At the r2SCAN+U level, BiFeO3 (bismuth iron oxide) in R-3 shows a net magnetic moment of 0.00 μB per atom. In the lab, BiFeO3 (perovskite) shows a saturation moment per atom of 0.01 μB (in a saturating field, 5 K, weak ferromagnetism of canted antiferromagnet, epitaxial film, SQUID magnetometry). At the r²SCAN level, CaScAs in I4/mmm (remark: the magnetic order is undecided) shows a net magnetic moment of 0.24 μB per atom. At the HSE06 level, zircon-type yttrium orthoarsenate in I41/amd shows a net magnetic moment of 0.00 μB per atom. According to r2SCAN+rVV10, Cd4BeTe5 in Imm2 has a net magnetic moment of 0.00 μB per atom. At the r²SCAN level, Ag2ZnGaF7 in Imma shows a net magnetic moment of 0.00 μB per atom. At the r²SCAN level, Rh5Pt in Cmmm shows a net magnetic moment of 0.00 μB per atom. At the r²SCAN level, Dy3Hg5Tl in P63/mcm (remark: 4f moments left out) shows a net magnetic moment of 0.00 μB per atom. According to r2SCAN+U, mawbyite (PbFe2(AsO4)2(OH)2) has a net magnetic moment of 0.00 μB per atom. According to r²SCAN, Ti2VPd in P42/mmc has a net magnetic moment of 0.00 μB per atom. According to r²SCAN, Hf3Cu2Ge3 in Cmcm has a net magnetic moment of 0.00 μB per atom. At the r²SCAN level, UNi4Pt in F-43m shows a net magnetic moment of 0.03 μB per atom. At the r2SCAN+rVV10 level, TlHo5Te4 in I4/m (remark: 4f moments left out) shows a net magnetic moment of 0.00 μB per atom.